DFT results

Task: estimate the r²SCAN result for Nb12PtAl3 in Pmmm.
Answer: PDOS(E_F) of niobium 4d orbitals per eV per atom of Nb 1.22, PDOS(E_F) of platinum 5d orbitals per eV per atom of Pt 0.31 and PDOS(E_F) of aluminum 3p orbitals per eV per atom of Al 0.32

Task: estimate the r²SCAN result for LaMg2SnN in P4/mmm.
Answer: PDOS(E_F) of lanthanum 5d orbitals per eV per atom of La 0.044, PDOS(E_F) of lanthanum 4f orbitals per eV per atom of La 0.031, PDOS(E_F) of tin 5s orbitals per eV per atom of Sn 0.004, PDOS(E_F) of tin 5p orbitals per eV per atom of Sn 0.12 and PDOS(E_F) of nitrogen 2p orbitals per eV per atom of N 0.010

Q: What does r²SCAN give for monoclinic HoNi2B2 in C2/c, #15?
A: The PDOS(E_F) of holmium 5d orbitals per eV per atom of Ho is 0.53, the PDOS(E_F) of nickel 3d orbitals per eV per atom of Ni is 0.46 and the PDOS(E_F) of boron 2p orbitals per eV per atom of B is 0.29.

Q: What does r²SCAN give for monoclinic V2NiSi2 in C2/m, #12?
A: The PDOS(E_F) of vanadium 3d orbitals per eV per atom of V is 0.54, the PDOS(E_F) of nickel 3d orbitals per eV per atom of Ni is 0.17 and the PDOS(E_F) of silicon 3p orbitals per eV per atom of Si is 0.051.